Simulation summary

Crystal, Symmetry, Functional, Electrons' onset of fast impact ionisation by G0W0 [eV], Holes' onset of fast impact ionisation by G0W0 [eV], Lifetime of electrons 15 eV above the conduction bottom by G0W0 [fs], "Computed band gap by G0W0, as the ionisation rates use it [eV]"
chalcopyrite GaAlAs2, I-42d, G0W0 from r2SCAN, 5.6, 5.1, 0.50, 2.28